Computed values

r²SCAN gives an O atom (bonded to 1 In, 1 Ga and 2 Zn; 2.80 Å from the defect) at interstitial H (charge +1; as a hydroxyl; nearest metals Ga at 2.4 Å, Ga at 2.5 Å, Zn at 2.6 Å, Zn at 2.7 Å and Ga at 2.9 Å) in amorphous indium gallium zinc oxide with an atomic ratio of In:Ga:Zn = 1:3:6 (remark: such values missed their lab check; a learned potential made the glass) a ¹⁷O C_Q of -2.08 MHz and a quadrupolar asymmetry parameter ηQ of 0.49.
transition-state theory on RPBE//r2SCAN+rVV10 gives the reaction O-H* + O-SiCl3* → (O)2SiCl2* + HCl (later ligand exchange; following O-H* + SiCl4 → O-SiCl3* + HCl; the grafted Si is bonded to one O of the surface) on hydroxylated (101) surface of α-cristobalite SiO₂, 4.9 OH nm⁻², all single silanols (lateral cell area of 1.63 nm²) (remark: r2SCAN+rVV10 missed its lab check on barriers) a log10 of the rate coefficient for crossing the barrier, in s⁻¹, at 100 °C of -9.5, a log10 of the rate coefficient for crossing the barrier, in s⁻¹, at 200 °C of -5.1, a log10 of the rate coefficient for crossing the barrier, in s⁻¹, at 300 °C of -2.2 and a log10 of the rate coefficient for crossing the barrier, in s⁻¹, at 400 °C of -0.2.
binary-encounter-Bethe (BEB) theory on G0W0 levels//ωB97X-D3(BJ) gives gaseous B(allyl)Me2 (name: (allyl)dimethylborane) (remark: this method missed its lab check) a maximum total electron-impact ionization cross section of 16.7 Å².
RPBE//rev-vdW-DF2 gives Al(CH₂CHCH₂)Cl_ads → Al(CH₂CHCH₂)_ads + Cl_ads on aluminum-terminated NiAl(100) an energy barrier for the surface reaction from the adsorbed initial state of 0.36 eV.
r2SCAN+rVV10//rev-vdW-DF2 predicts that the reaction Ti(N(CH3)2)3(Cp)* → Ti(N(CH3)2)2(Cp)* + N(CH3)2* on Si-terminated C54-TiSi2(111) precovered with 4.4 I per nm² (lateral cell area: 1.82 nm²) (remark: the same calculation in rev-vdW-DF2 missed its lab check on clean surfaces' barriers; the layer rearranges into a higher form than its reference, and a lower one may exist; it binds differently on the clean surface) has a ΔΔE_TS (covered − clean, each vs. gas phase) of 1.00 eV.
LAK on r2SCAN geometries gives an O atom (bonded to 2 In and 2 Ga; 2.78 Å from the defect) at an O vacancy holding one H (charge +1; as H on metal; the missing O was bonded to 1 In and 2 Ga; nearest metals Ga at 1.9 Å, Ga at 2.2 Å, In at 2.8 Å, In at 3.4 Å and In at 3.5 Å) in amorphous In-Ga-Zn oxide (In:Ga:Zn = 3:1:1) (remark: such values missed their lab check; a learned potential made the glass) a ¹⁷O C_Q of 2.69 MHz.
r²SCAN predicts that Ca-segregated Cu(111)/Ru(0001) coincidence interface (substitutional Cu site, distance to interface 3.2 Å, area per solute atom 0.72 nm², surface unit cell ratio 13:12, rotation angle 16.1°, Ru strain -2.7% and -2.7%) (remark: not checked against measurements; an idealized interface, with no sites tried inside the Ru) has a segregation energy relative to a substitutional site in bulk Cu (negative = favorable segregation) of -0.09 eV.
optB88-vdW//rev-vdW-DF2 predicts that the reaction SiH3SiH2* → SiH3* + SiH2* on Si-terminated Mo3Si(110) precovered with 4.4 Cl per nm² (1.35 nm² cell) (remark: not checked against measurements; the layer rearranges into a higher form than its reference, and a lower one may exist; an adsorbate has partly split; an adsorbed state may be short-lived) has a reaction energy for separately adsorbed reactants and products of -0.46 eV.
RPBE//r2SCAN+rVV10 gives the etch step *InCl2 + HCl(g) → *InCl2-Cl + H (on 1 O) (HCl splitting its H-Cl bond; once the site has reacted with 2 HCl) on bare bixbyite In2O3(111) (1.78 nm² cell) (remark: not checked against measurements; other bonds change too; the product isn't quite the equation's; the reference surface relaxed to a lower form) an E(product) − E(separated reactants) of -0.55 eV.
rev-vdW-DF2//r2SCAN+rVV10 gives the reaction Cd* + 2 F* + 2 Hacac(g) → Cd vacancy + Cd(acac)2(g) + 2 HF(g) at a top Cd atom (originally bonded to 7 F) on CdF₂ (111) (A = 1.50 nm² per surface cell) (remark: r2SCAN+rVV10 missed its lab check on which materials etch) an overall reaction energy per removed atom of 3.24 eV.
GGA-PBEsol predicts that the band of the bend of H bonded to Si and Sn (the lower in wavenumber of 2 such; one mode per cell) at the reacting site after the step SnH4(g) → SnH3* + H* (at neighbouring atoms of two dimers in one row (bare Si and bare Ge)) on Si(001)-2×1 surface without adsorbates (A_cell = 2.4 nm²) (remark: the product may have lower forms; less sure, as it couples to atoms that were held) has a harmonic frequency of 532 cm^-1.
r²SCAN predicts that O vacancy with added S near the amorphous Al₂O₃/amorphous InGaZnO₄ interface (0.6 Å from interface 1 on the amorphous Al₂O₃ side) (remark: one site in one model; a lower structure may be missing; the passivant doesn't stay bonded at the defect; includes a wider rearrangement of the stack; an unsure charge correction; its depth differs with its charge; not checked against measurements) has an energy gain on capture of a free S atom (positive if bound), Fermi level at the a-InGaZnO₄ valence band maximum of 3.28 eV.
r2SCAN+rVV10 gives polar o-Hf₀.₅Zr₀.₅O₂ co-doped on the cation sublattice with Y (9.38%) and V (9.38%) (zero external stress, single Hf₁₃Zr₁₃Y₃V₃O₆₄ SQS cell, lowest-lying free (unconstrained) switching path found, 32-f.u. cell) (remark: the polar phase is strongly distorted) a volume per cation site at the transition state of 34.13 Å^3 and a calculated band gap (at the transition state) of 2.36 eV.
HSE06+D3(BJ) predicts that a Se vacancy near the interface of amorphous Al₂O₃ on monolayer WSe₂ (z = 1.5 Å into the ML WSe₂ from interface 2, site with 3 W nearest neighbours) (remark: one site in one model) has a total spin moment in charge state -1 of 1 μ_B, a nearest W–W spacing across the vacancy for q = -1 of 3.04 Å and a largest atomic Hirshfeld spin population, on W, charge state -1 of 0.48 μ_B.
r2SCAN+rVV10//rev-vdW-DF2 gives the reaction NiCp(NO)* → Ni(cyclo[CCHCHCHCH])(NO)* + H* on Si-terminated NiSi2(111) precovered with 7.8 H per nm² (1.15 nm² cell) (remark: the same calculation in rev-vdW-DF2 missed its lab check on clean surfaces' barriers; the layer rearranges into a higher form than its reference, and a lower one may exist; the surface itself rearranges) an energy barrier for the surface reaction from the adsorbed initial state of 1.67 eV.
r2SCAN+rVV10 gives a C atom (bonded to H and 2 C, and to W of the surface; C-C 1.50 to 1.52 Å, C-surface W 2.24 Å; one of 2 alike) of intact adsorbed RuCp2 on pristine W(110) (θ = 0.88 nm⁻²) (remark: partly dissociated, with a bond stretched by over 18%) a C-H bond distance of 1.09 Å and a Δz above the uppermost heavy atom of the adsorbate-free surface of 2.1 Å.
harmonic transition-state theory on r2SCAN+rVV10//rev-vdW-DF2 predicts that MoO₂Br₂* dissociation to MoOBr₂* + O* on Al/Mo(110) with 14.3 Al atoms/nm² (lateral cell area: 1.12 nm²) (remark: the same calculation in rev-vdW-DF2 missed its lab check on clean surfaces' barriers; an adsorbed state may be short-lived; it may split as it lands; the barrier may be far too high, as the top wasn't joined to the reactant; no saddle, as the path falls straight to the products; may be too fast, as any rise to the separated fragments isn't counted) has a log10(kf/s⁻¹) at 200 °C of 3.5, a log10(kf/s⁻¹) at 300 °C of 5.1 and a log10(kf/s⁻¹) at 400 °C of 6.2.
ωB97M-V//ωB97X-D3(BJ) predicts that the bimolecular gas-phase exchange Al(CH₃)₂Cl + SiH(CH₃)₃ → AlH(CH₃)Cl + Si(CH₃)₄ (remark: not checked against measurements) has a 298 K activation enthalpy for the singlet channel measured from the separated-reactant asymptote of 93.1 kJ/mol.
r²SCAN gives the Ti_Si-Cᵢ associate in 4H-SiC (most stable geometry for each charge state) (remark: not checked against measurements) a lowest diagonal component of the elastic dipole tensor in its principal axes, for charge state -1 and a Fermi level at the valence band edge (positive if it swells the crystal) of 13.2 eV, an intermediate principal value of the elastic dipole tensor (positive = expansive) for charge state -1, Fermi level at the VBM of 19.3 eV and a highest principal component of the elastic dipole tensor, P_max (charge state -1, Fermi level at the valence band maximum, positive for expansion of the host) of 41.3 eV.
transition-state theory on HSE06//r2SCAN+rVV10 with r2SCAN+rVV10's prefactor predicts that Na_1 on bare monoclinic ZrO₂(1̄11) (remark: the same calculation in r2SCAN+rVV10 missed its lab check on barriers) has a per-path rate constant for hopping in the direction with the second-lowest barrier at 25 °C of 74000 s⁻¹, a per-path rate constant for hopping in the direction with the second-lowest barrier at 100 °C of 3.5e+06 s⁻¹, a per-path rate constant for hopping in the direction with the second-lowest barrier at 250 °C of 2.9e+08 s⁻¹ and a per-path rate constant for hopping in the direction with the second-lowest barrier at 400 °C of 3.4e+09 s⁻¹.
rev-vdW-DF2 on r2SCAN+rVV10 geometries predicts that the reaction Sn-O + H2O → Sn-OH + H-O of one molecule with one Sn-O bond in amorphous SnO2 (lowest found in a search over such bonds) (remark: the same calculation in r2SCAN+rVV10 missed its lab check on reaction energies; a learned potential made the glass; the search is unsure in glasses with a metal; the attacked bond doesn't fully break) has a reaction energy ΔE referenced to the isolated molecule and the bare glass, negative if favorable of -1.15 eV.
r2SCAN with half a core hole predicts that an O atom (neighbours Ga at 1.87 Å (which has 5 O), Zn at 1.87 Å (3 O), Zn at 1.93 Å (4 O)) in a-GaZnO (Ga:Zn = 2:1) (defect-free, melt-quenched sample 2, broadened by 1 eV, energy scale aligned to the experimental peak of ZnO) (remark: such values missed their lab check; a learned potential made the glass) has an oxygen K-edge photoabsorption onset (defined by σ reaching 0.25 Mb) of 531.75 eV, a spectral centroid Ec of the oxygen K-edge absorption in the range 528 to 548 eV of 539.20 eV, an energy of the 1st of 5 peaks in the oxygen K-edge X-ray absorption spectrum of 534.6 eV, an energy of the 2nd of 5 peaks in the O K-edge XANES of 536.6 eV, an O K-edge absorption peak energy (3rd of 5 peaks) of 540.9 eV and a photon energy of the 4th of 5 absorption maxima at the oxygen K edge of 544.9 eV.
rev-vdW-DF2 predicts that the band of the Ru-C stretch of CH bonded to two C and Ru (2 modes per cell) at the reacting site after the step O-H* + Ru(EtCp)(dmpd) → O-Ru(EtCp)* + Hdmpd (dmpd = 2,4-dimethylpentadienyl) on hydroxylated m-HfO₂(1̄11) surface (OH coverage: 2.3 nm⁻² terminal, 2.3 nm⁻² bridging) (A_cell = 1.3 nm²) (remark: such values missed their lab check in r2SCAN+rVV10; the product may have lower forms) has an intensity-weighted band center in the harmonic approximation of 421 cm^-1.
binary-encounter-Bethe (BEB) theory on G0W0 levels//ωB97X-D3(BJ) gives gaseous IrHCl3 (name: trichlorohydridoiridium) (remark: not checked against measurements) a kiz (Maxwellian, Te = 2 eV) of 3.9e-16 m³/s, a kiz (Maxwellian, Te = 3 eV) of 3.4e-15 m³/s, a kiz (Maxwellian, Te = 5 eV) of 2.3e-14 m³/s and a kiz (Maxwellian, Te = 10 eV) of 1.2e-13 m³/s.
RPBE on rescaled r2SCAN geometries predicts that the point defect Pᵢ in TaN in P6̄m2 (ground-state configuration, P kicks out N and occupies its site, 1 N + 6 Ta neighbours, host N off lattice sites, P supplied by PH₃ with H₂ evolved) (remark: not checked against measurements; the small cell strains the interstitial, raising its energy) has an energy of solution ΔE_sol (ZPE not included) of 6.83 eV and an E_sol incl. r2SCAN ZPE of 6.70 eV.
r2SCAN+rVV10 gives initially clean monoclinic WO₃(001) with 2.8 HF per nm² adsorbed (A = 1.08 nm² per surface cell) (remark: from a provisional projection) a H-O ICOHP (avg.), added H attached to 1 O of -9.12 eV and an ICOBI bond index of the H–O bonds, averaged over added H with O coordination number 1 of 0.73.
B2GP-PLYP-D3(BJ)//ωB97X-D3(BJ) gives the gas-phase dissociative electron attachment e⁻ + Cu(acac)(NMe3) → Cu(NMe3)⁻ (as loosely held pieces) + acac (acac: acetylacetonato) (remark: not checked against measurements) a thermodynamic threshold energy at 0 K of 3.70 eV.
LC-ωPBE-D3(BJ)/SMD//B3LYP-D4 predicts that the aqueous cleavage of the Sn-O bond of Sn(OH)F2-OSn(OH)3 (a cluster model of SnO2) by F⁻ (3 further explicit waters, etchant at 1 mol/L, a path on which the metal first binds the new group) (remark: this method missed its lab check; includes the metal's uptake of water; the metal may hold too few waters; forms with a further bridge, which can be much lower, were left out) has a Gibbs free energy of association of the separated reactants into the reactant complex at 25 °C of -124.8 kJ/mol, a Gibbs free energy of the intermediate (bond intact, new non-water ligand on the metal) relative to the separated reactants at 25 °C of -169.7 kJ/mol, a ΔG of TS2 vs. separated reactants (Sn–O cleavage, 25 °C) of -98.6 kJ/mol and a G(product complex) − G(separated reactants) at 25 °C of -127.3 kJ/mol.
r²SCAN gives C bound to the Ti vacancy in CoTi in Pm3̄m (C coordinated by 2 Co and 4 Ti, one Co displaced from its own site onto the Ti sublattice, vacancy formation energy included, C supplied by CH₄ with H₂ released, removed Ti referenced to elemental Ti) (remark: not checked against measurements; run without spin, though r2SCAN and PBEsol would make the crystal ferromagnetic; the whole cell distorts, so it may depend much on the cell's size; the whole cell distorts around the lone vacancy, so it may depend much on the cell's size; a site further from the vacancy may bind it more) an energy of solution ΔE_sol (ZPE not included) of 1.34 eV and a zero-point-corrected energy of solution ΔE_sol of 0.80 eV.
HSE06 on r2SCAN+rVV10 geometries predicts that wurtzite ZnO co-doped with Li (8.33% of cation sites) and Sc (8.33% of cation sites) (zero stress, single Zn₄₀Li₄Sc₄O₄₈ SQS, homogeneous polarization switching via the nonpolar h-BN-like phase) has a calculated band gap (at the transition state) of 2.74 eV.
r2SCAN+rVV10 predicts that a surface Pd atom (bonded to H and 9 Pd; level with the adsorbate-free surface's top heavy atom; one of 2 alike) beside reacted B2H6 (split into B2H5 (on Pd) and H (on Pd)) on pristine Pd(111) (θ = 0.95 nm⁻²) (remark: other products may be lower) has a Pd-H bond distance of 1.76 Å, a min. Pd-Pd bond distance of 2.69 Å and a max. Pd-Pd bond distance of 2.81 Å.
HISS gives O-vacancy defect near the interface of an amorphous SiO₂ film on amorphous InGaZnO₄ (2.2 Å from interface 2 on the amorphous InGaZnO₄ side) (remark: one site in one model; the glass itself may hold the carrier; includes a wider rearrangement of the stack; an unsure charge correction; a lower structure may be missing; the same calculation in HSE06 missed its lab check) a trap energy ET − EV for the +2/0 transition, with respect to the a-InGaZnO₄ valence band of 3.34 eV.